MgZrO₃ in R-3, rhombohedral by DFT (r2SCAN) => crystallographic density Dx 4.68 g cm⁻³, decomposition energy ΔEd (compound minus competing phases) 70 meV per atom, cohesive energy (E_coh) 6.55 eV per atom
aluminum arsenide (110) [F-43m]/potassium magnesium hydride (110) [Pm-3m] heterojunction, coincidence cell 2 by r2SCAN+rVV10 with HSE06 band edges => band offset VBM(AlAs) − VBM(KMgH₃) 2.23 eV, band offset CBM(AlAs) − CBM(KMgH₃) 0.594 eV
P63/mmc MoS2(0001) on Pnnm RuAs2(001) by r2SCAN+rVV10 => work per unit area to separate the interface into two free surfaces 0.740 J/m², shortest interatomic distance across the interface 2.39 Å, interface dipole 0.237 eV
Fm-3m HfO2(110) on F-43m GaAs(110) by r2SCAN+rVV10 with HSE06 band edges => band offset VBM(HfO₂) − VBM(GaAs) -2.61 eV, band offset CBM(HfO₂) − CBM(GaAs) 1.52 eV; vs measured: the interface of GaAs with HfO2: valence band offset 2.1 eV (GaAs's edge is the higher); the interface of HfO2 with GaAs: conduction band offset 1.9 eV (in size)
AlGaSb (Al fraction 0.375)/aluminum antimonide heterojunction on a (001) GaSb substrate by HSE06 + spin-orbit coupling => band offset CBM(AlSb) − CBM(Al₀.₃₇₅Ga₀.₆₂₅Sb) 0.115 eV, band offset VBM(Al₀.₃₇₅Ga₀.₆₂₅Sb) − VBM(AlSb) 0.283 eV, calculated energy gap of Al₀.₃₇₅Ga₀.₆₂₅Sb 1.06 eV, calculated energy gap of AlSb 1.46 eV
Sc9Al3O2 in P-3m1 by DFT (r2SCAN) => net spin moment 0.26 Bohr magnetons per atom
film of strontium(0001) [P6₃/mmc] on zinc silicate (21-31) [R-3] by r2SCAN+rVV10 (remark: this method failed a lab check: work of separation) => work per unit area to separate the interface into two free surfaces 2.67 J/m²
I41/amd ThCl4(101) on Pbcn AlTaO4(001) by r2SCAN+rVV10 => work per unit area to separate the interface into two free surfaces 0.447 J/m², shortest interatomic distance across the interface 2.37 Å, interface dipole 0.787 eV